Computed values

Task: estimate the DFT (r2SCAN) result for orthorhombic MnFeS2 (manganese iron sulfide) in Pccm.
Answer: cell volume per atom 21 Å³/atom

Q: What does DFT (PBE) give for cubic LiBH4 in F-43m?
A: The cell volume per atom is 8 Å³/atom.